r²SCAN+rVV10 predicts that V (single atom) / free-standing pristine 1L 1T-SnS2 (at its adsorption site) has a Bader effective charge of V, positive for electron loss of 1.29 e, a minimum V–S distance of 2.29 Å and a minimum V–Sn distance of 2.58 Å.
DFT-r2SCAN gives V on Al's site at the antiphase boundary on (112) in RuAl (Pm-3m) (with a shift of 1/2[11-1], after sliding sideways from the ideal structure) a Bader charge on V at the site closest to the fault plane of 0.99 e, a distance between vanadium and its closest atom, for V on the site nearest the fault plane of 2.461 Å, a Bader charge on V in the bulk-like region far from the fault of 1.23 e, a V nearest-neighbour distance far from the fault plane of 2.567 Å and a ΔV_rel at a site remote from the fault plane of -0.1 Å^3.
r²SCAN on r²SCAN+rVV10 geometries predicts that a V atom (bonded to O and 3 Cl, and to O of the surface) of intact adsorbed VOCl3 on SiO2(101) (α-cristobalite, single SiOH: 4.9 nm⁻²) (0.61 nm⁻² coverage) has an atoms-in-molecules (AIM) charge on V in the ground state of 2.03 e.
r²SCAN+rVV10 predicts that a lone V adatom on suspended monolayer graphene with a Stone-Wales defect (at its adsorption site) has a Bader effective charge of V, positive for electron loss of 1.05 e, a local magnetic moment on the V atom from Hirshfeld partitioning of 2.75 Bohr magnetons, a N↑ − N↓ of 3 Bohr magnetons and a minimum V–C distance of 2.02 Å.
r²SCAN+rVV10 gives V single atom on pristine 1H-phase MoSe2 monolayer, free-standing (at its adsorption site) a Bader effective charge of V, positive for electron loss of 0.93 e, a local magnetic moment on the V atom from Hirshfeld partitioning of 3.25 Bohr magnetons, a N↑ − N↓ of 5 Bohr magnetons, a minimum V–Se distance of 2.41 Å and a minimum V–Mo distance of 2.94 Å.
r²SCAN+rVV10 predicts that isolated V atom on substrate-free 1T-HfS2 single layer with a cross-layer S vacancy pair on nearest-neighbour top and bottom sites (at its adsorption site) has a Bader effective charge of V, positive for electron loss of 0.22 e, a minimum V–S distance of 2.38 Å and a minimum V–Hf distance of 2.77 Å.
DFT-r2SCAN predicts that V on Ni's site at the antiphase boundary on (112) in NiAl (Pm-3m) (with a shift of 1/2[11-1]) has a Bader charge on V at the site closest to the fault plane of 0.39 e, a distance between vanadium and its closest atom, for V on the site nearest the fault plane of 2.493 Å, a Bader charge on V in the bulk-like region far from the fault of 0.04 e, a V nearest-neighbour distance far from the fault plane of 2.556 Å and a ΔV_rel at a site remote from the fault plane of 6.4 Å^3.
DFT-r2SCAN gives vanadium on the tantalum sublattice at the (0001) stacking fault in TaSi2 (tantalum disilicide) (P6222) (1/6[2-1-10] translation across the fault plane) a Bader charge on V at the site closest to the fault plane of 0.92 e, a distance between vanadium and its closest atom, for V on the site nearest the fault plane of 2.573 Å, a Bader charge on V in the bulk-like region far from the fault of 0.94 e, a V nearest-neighbour distance far from the fault plane of 2.542 Å and a ΔV_rel at a site remote from the fault plane of -4.8 Å^3.
r²SCAN+rVV10 predicts that single V adatom on a free-standing pristine InSe monolayer (at its adsorption site) has a Bader effective charge of V, positive for electron loss of 0.85 e, a minimum V–Se distance of 2.58 Å and a minimum V–In distance of 2.85 Å.
DFT-r2SCAN predicts that V substituting for Ru at an intrinsic stacking fault (ISF) on (111) in Ru (ruthenium metal) (Fm-3m) has a Bader charge on V at the site closest to the fault plane of 1.17 e, a distance between vanadium and its closest atom, for V on the site nearest the fault plane of 2.589 Å, a Bader charge on V in the bulk-like region far from the fault of 1.16 e, a V nearest-neighbour distance far from the fault plane of 2.67 Å and a ΔV_rel at a site remote from the fault plane of -0.3 Å^3.
rev-vdW-DF2 predicts that one V atom on free-standing pristine monolayer 1H-TaS2 (where it lands) has a Bader effective charge of V, positive for electron loss of 1.03 e, a local magnetic moment on the V atom from Hirshfeld partitioning of 0.00 Bohr magnetons, a N↑ − N↓ of 0 Bohr magnetons, a minimum V–S distance of 2.17 Å and a minimum V–Ta distance of 2.82 Å.
DFT-r2SCAN gives V substituted at the Ta position in non-crystalline Ta4N5 (site-averaged) (remark: a learned potential made the glass) a Bader effective charge of V, positive for electron loss of 1.45 e, a volume of the Bader basin of V of 9.7 Å^3, a local magnetic moment of V of 1.30 Bohr magnetons and a distance between V and the closest atom of 2.00 Å.
DFT-r2SCAN gives an added V atom in a-SiO2 (charge state +1, averaged over cells) (remark: a learned potential made the glass) a QTAIM charge of V at the transition state of migration of 0.95 e, a total magnetisation at the diffusion saddle point of 4 Bohr magnetons, a nearest-neighbor distance of V at the transition state of migration of 2.16 Å and a saddle-point strain energy of the amorphous network during migration of 0.58 eV.
DFT-r2SCAN gives V on Rh's site at the intrinsic stacking fault on (111) in Rh (Fm-3m) a Bader charge on V at the site closest to the fault plane of 1.29 e, a distance between vanadium and its closest atom, for V on the site nearest the fault plane of 2.632 Å, a Bader charge on V in the bulk-like region far from the fault of 1.30 e, a V nearest-neighbour distance far from the fault plane of 2.651 Å and a ΔV_rel at a site remote from the fault plane of -1.0 Å^3.